DFT results

## NaBaSrPt (space group P3m1)
r²SCAN+rVV10 results
average volume per atom: 42 Å^3/atom

## LiLaSiS4 (space group No. 40)
r²SCAN+rVV10 results
average volume per atom: 22 Å^3/atom